Calculated properties

Cd6S3Se2Te in Cm, #8, neutral Te self-interstitial (Te(i)), 36-atom supercell, elemental reference states; PET-OMAD-S (machine-learned potential); ΔEf 1.87 eV
GeIn2Te4, neutral Ge vacancy in a sheet, 28-atom cell; DFT-LDA; mean density of states in a window of roughly ±0.4 eV centred on EF 0.588 states/eV per atom
YScIn2N4 in R3m, Ba substituting for Y, 1 in 4; DFT (PBEsol); calculated largest energy gap near the Fermi level 0.808 eV; calculated gap between the highest occupied and lowest unoccupied levels 0.000 eV
titanium molybdenum carbide TiMoC in P3m1, #156; DFT (PBE) (remark: doubtful: it includes the strain energy of another functional's geometry); E_f -0.49 eV per atom
Pt5InPb in P4/mmm, neutral Pb vacancy, 28-atom cell; r2SCAN meta-GGA (remark: doubtful); mean density of states in a window of roughly ±0.4 eV centred on EF 0.636 states/eV per atom
CoNiSi4 in C2/m, (110) surface, 10.8 Å film; PBE+rVV10L; E_vac − EF 5.06 eV
Pt-Ni-Cu compound Pt2NiCu9 in P4/mmm, #123, Mn dopant on a Cu site (Mn(Cu)) (site 1 of 4), 5.56% Mn doping; DFT-LDA; mean density of states in a window of roughly ±0.4 eV centred on EF 0.427 states/eV per atom; DOS spin polarization near EF -0.33 %; total spin magnetic moment of the cell 4.145 μB; largest atomic spin magnetic moment 3.192 μB
B19 TiPt in Pmma; DFT (PBEsol); mean density of states in a window of roughly ±0.2 eV centred on EF 0.987 states/eV per atom; average Fermi velocity 3.425 10⁵ m/s